{"compound": "Cu2CdSiSe3Te", "space_group": "Cm", "method": "PET-OMat-S (machine-learned potential)", "shear modulus (Hill average) [GPa]": 22.43, "Young's modulus (Hill average) [GPa]": 59.32, "Poisson's ratio (Hill average)": 0.323, "longitudinal speed of sound in a polycrystal [km/s]": 3.989, "transverse speed of sound in a polycrystal [km/s]": 2.042, "elastic Debye temperature [K]": 234.8}
{"compound": "LiSiNO", "space_group": "R3m", "method": "SevenNet-l3i5 (machine-learned potential)", "shear modulus (Hill average) [GPa]": 71.69, "Young's modulus (Hill average) [GPa]": 179.8, "elastic constant C11 [GPa]": 333.1, "elastic constant C12 [GPa]": 104.9, "elastic constant C13 [GPa]": 26.37, "elastic constant C33 [GPa]": 187.0}
{"compound": "SrLuCuS3", "space_group": "Cmcm, #63", "method": "DFT-PBEsol", "shear modulus (Hill average) [GPa]": 24.22, "Young's modulus (Hill average) [GPa]": 64.47, "Poisson's ratio (Hill average)": 0.331, "longitudinal speed of sound in a polycrystal [km/s]": 4.083, "transverse speed of sound in a polycrystal [km/s]": 2.052}
{"compound": "RbLi5Bi2", "space_group": "P3m1, #156", "method": "PET-OMat-S+D3(BJ) (machine-learned potential)", "shear modulus (Hill average) [GPa]": 9.39, "Young's modulus (Hill average) [GPa]": 24.09, "elastic constant C11 [GPa]": 49.69, "elastic constant C12 [GPa]": 11.46, "elastic constant C13 [GPa]": 3.54, "elastic constant C33 [GPa]": 34.45}